DFT results

rev-vdW-DF2 gives Al(Me-amd)I2 adsorbed on Al/Cu-terminated θ-CuAl2(101) (Me-amd: N,N'-dimethylacetamidinate) a C–C bond length in the adsorbate of 1.50 Å and a longest aluminum-iodine bond length in the adsorbate of 2.69 Å.